crystal	case	theory	remark	change in apparent activation energy relative to the clean surface, both measured from the gas phase [eV]
the reaction Mo(Cp)* → Mo* + (Cp)* on Mo(110) precovered with 10.7 O per nm²	1.12 nm² cell	r2SCAN+rVV10//rev-vdW-DF2	the same calculation in rev-vdW-DF2 missed its lab check on clean surfaces' barriers; the layer has a lower arrangement that the search missed; the saddle has no imaginary mode on a rigid slab; the layer rearranges into a higher form than its reference, and a lower one may exist; DFT didn't follow the whole path; it binds differently on the clean surface	2.86
reaction Ru(tmm)(CO)3* → Ru(CH2C(CH)CH2)(CO)3* + H* on Ru(0001) precovered with 3.1 tmm per nm²	1.59 nm² cell, tmm: trimethylenemethane	RPBE//rev-vdW-DF2	it binds differently on the clean surface	4.37